First-principles data

At the r2SCAN level, DyGa2 (space group P6/mmm) shows a phonon-limited resistivity at room temperature along the most conductive direction (r2SCAN) of 24.36 micro-ohm cm, a maximum-to-minimum directional resistivity ratio from the r²SCAN functional of 1.99, a Ziman resistivity ρ_e-ph at T = 77 K (r²SCAN) of 6.17 micro-ohm cm, a r2SCAN phonon-limited TCR at room temperature of 0.345 % per K, an electron transport lifetime τ_tr at room temperature (Drude model, r2SCAN) of 6.9 fs and a Drude plasma frequency calculated with r2SCAN of 4.91 eV.